First-principles data

NH2 adsorbate on Ir(111) predosed with 1.9 hfac per square nanometre (1.61 nm² cell, hfac: hexafluoroacetylacetonate) was studied in RPBE//rev-vdW-DF2 (remark: the same calculation in rev-vdW-DF2 missed its lab check on clean surfaces; the layer rearranges into a higher form than its reference, and a lower one may exist; the clean surface's cell may differ in width), where its change in adsorption energy from the clean surface (positive if weaker) equals 0.33 eV.
Within r2SCAN+rVV10//rev-vdW-DF2, CH2OH adsorbed on Rh(111) precovered with 1.9 acac per nm² (1.57 nm² cell, acac: acetylacetonate) (remark: the same calculation in rev-vdW-DF2 missed its lab check on clean surfaces; the slab's lower magnetic state isn't used; the clean surface's cell may differ in width) is found to have a change in adsorption energy from the clean surface (positive if weaker) of -0.09 eV.
Within rev-vdW-DF2, Mo(PhEt)2 adsorbed on Mo(110) precovered with 0.6 PhEt per nm² (1.75 nm² cell, PhEt: ethylbenzene) (remark: this method missed its lab check on clean surfaces) is found to have a change in adsorption energy from the clean surface (positive if weaker) of 0.11 eV.